Calculated properties

Q: What does hybrid DFT (HSE06) give for Sr4AuN2 (strontium gold nitride) [No. 63]?
A: The calculated band gap including spin-orbit coupling is 0.00 eV.